Within PET-MAD-S 1.6 (machine-learned potential), ordered Zr₀.₅Ti₁.₅Ge (I4mm) (remark: without LO-TO splitting) is found to have a highest-frequency Γ mode without LO–TO splitting of 323 1/cm. Within GGA-PBEsol, MoV₆ (R-3) (remark: without LO-TO splitting) is found to have a highest-frequency Γ mode without LO–TO splitting of 260 1/cm. Within MACE-MPA-0 (machine-learned potential), PdIrGe (P4/nmm) (remark: without LO-TO splitting) is found to have a highest-frequency Γ mode without LO–TO splitting of 269 1/cm. Within SevenNet-l3i5 (machine-learned potential), AlCu₆Co (R-3m) (remark: without LO-TO splitting) is found to have a highest-frequency Γ mode without LO–TO splitting of 289 1/cm. Within r²SCAN, BiRaO₂I (Cmcm) (remark: without LO-TO splitting) is found to have a highest-frequency Γ mode without LO–TO splitting of 528 1/cm. CaMg2PBi (P3m1) was studied in GGA-PBEsol (remark: without LO-TO splitting), where its highest-frequency Γ mode without LO–TO splitting equals 291 1/cm. Co2PtNi2Al5 (P4/mmm) was studied in MACE-MPA-0 (machine-learned potential) (remark: without LO-TO splitting), where its highest-frequency Γ mode without LO–TO splitting equals 353 1/cm. CuCoRhIr (P3m1) was studied in GGA-PBEsol (remark: without LO-TO splitting), where its highest-frequency Γ mode without LO–TO splitting equals 297 1/cm.